LiCaCrF6 (P-31c)
functional: r²SCAN+U
volume: 12.2 A^3/atom

LaGdO$_{2}$ (I4$_{1}$/amd)
functional: r2SCAN
volume: 15.8 A^3/atom

AgVTeO$_{6}$ (P$\bar{3}$1c)
functional: r²SCAN+U
volume: 12.6 A^3/atom

LiNb2O5 (Cc)
functional: r2SCAN
volume: 11.6 A^3/atom